First-principles data

| Compound | Space group | System | Theory | Remark | Electron effective mass [m_e] |
|---|---|---|---|---|---|
| SI<sub>2</sub> | P4<sub>2</sub>/mnm | using the SeI<sub>2</sub> cell parameters | LDA | doubtful | 0.29 |
| Li<sub>4</sub>PCl | R-3m | (0001) in-plane biaxial strain of -1% | LDA | - | 0.31 |
| magnesium cadmium mercury selenide (MgCdHgSe<sub>3</sub>) | P3m1 | (11-20) in-plane biaxial strain of -1.6% | r2SCAN | - | 0.08 |
| ordered Ga<sub>0.5</sub>Al<sub>0.5</sub>As | Cm | (001) in-plane biaxial strain of -1% | PBEsol | - | 0.10 |
| calcium titanium tin oxide (Ca<sub>2</sub>TiSnO<sub>6</sub>) | P4/mmm | pressure: 3 GPa | PBE | - | 0.64 |
| sodium lithium selenide (NaLiSe) | F-43m | (001) in-plane biaxial strain of -1.5% | PBE | - | 0.26 |
| ordered Cd<sub>0.25</sub>Zn<sub>0.75</sub>S<sub>0.75</sub>Te<sub>0.125</sub>Se<sub>0.125</sub> | Pm | (100) in-plane biaxial strain of +1% | PBEsol | - | 0.13 |
| PbGe<sub>2</sub>Te<sub>2</sub>Se | P1 | - | LDA | - | 0.28 |
| bütschliite CaK<sub>2</sub>C<sub>2</sub>O<sub>6</sub> | - | (0001) in-plane biaxial strain of +3%, no out-of-plane cell relaxation | LDA | - | 1.05 |
| ordered Sc<sub>0.5</sub>In<sub>0.5</sub>N | Cmmm | - | PBEsol | doubtful | 0.55 |
| Cs2AgSbCl6 double perovskite | Fm-3m | +2% biaxial strain in the (110) plane, other dimensions held | r2SCAN | doubtful | 0.36 |
| yttrium indium nitride (YIn<sub>4</sub>N<sub>5</sub>) | I4/m | using the YSc<sub>4</sub>N<sub>5</sub> cell parameters | PBEsol | - | 0.14 |